Simulation summary

Formula, Space group, System, Functional, Remark, Result
4H-carborundum, -, "interstitial N atom (N_i), lowest-energy structure on the migration pathway", DFT (PBEsol), a rival form or path lies close; the supercell may bias an open shell's anisotropy; not checked against measurements, lowest principal value of the elastic dipole (positive if it expands the crystal) (charge 0) 7.9 eV; middle principal value of the elastic dipole (positive if it expands the crystal) (charge 0) 8.7 eV; highest principal value of the elastic dipole (positive if it expands the crystal) (charge 0) 29.7 eV
monoclinic hafnium dioxide, P21/c, "N–N complex (N_i–N_i), most stable geometry for each charge state", hybrid DFT (HSE06), not checked against measurements, "lowest principal value of the elastic dipole (positive if it expands the crystal) (charge +2, Fermi level at the valence band top) 11.6 eV; middle principal value of the elastic dipole (positive if it expands the crystal) (charge +2, Fermi level at the valence band top) 21.2 eV; highest principal value of the elastic dipole (positive if it expands the crystal) (charge +2, Fermi level at the valence band top) 27.6 eV"